Simulation summary

crystal & symmetry & case & theory & remark & net magnetization [μ_B/atom] & lab value \\
\hline
IrCo3 & #221 & at the lattice parameters of TaCo3 & GGA-PBE & - & 1.32 & - \\
Cr2PI & #31 & uniaxially strained by +2% along [001], zero transverse strain & LDA & - & 0.00 & - \\
La2Mn2N3Cl3 & #187 & at the lattice parameters of In2Mn2N3Cl3 & GGA-PBE & - & 0.69 & - \\
IrMn & #123 & uniaxial strain ∥ [110]: +1.5% & GGA-PBEsol & doubtful & 0.50 & - \\
EuGa2Te4 & #66 & - & PBE+U & - & 0.00 & - \\
VWNbO6 & #8 & - & GGA-PBE & - & 0.24 & - \\
ScMn2AlC & #123 & ↑↓↑↓ spin stacking of (110) planes & GGA-PBEsol & - & 0.00 & - \\
BaMnPBi & #139 & - & GGA-PBE & - & 0.00 & - \\
MoCo2Al & #123 & at the lattice parameters of TiCo2Al & r²SCAN & - & 0.75 & - \\
Ba2RuSnO6 & #123 & (001)-plane biaxial strain: +1% & LDA & doubtful & 0.02 & - \\
RuIr & #221 & - & WC & - & 0.50 & - \\
CdFeO2 & #123 & - & GGA-PBEsol & - & 1.01 & - \\
Bh CoPt & - & - & GGA-PBEsol & - & 1.11 & CoPt (tetragonal, P4/mmm): saturation moment per atom = 1.18 μB \\
Ti2TaCo6Al3 & #25 & (001)-plane biaxial strain: +0.5% & GGA-PBEsol & - & 0.04 & - \\
MnNi & #166 & at the lattice parameters of RuNi & revTPSS & - & 1.99 & - \\
Sr2TiFeO6 & #225 & uniaxial strain ∥ [110]: -1.5% & SCAN & doubtful: the run may have ended in a false, metastable or unconverged electronic or spin state & 0.20 & - \\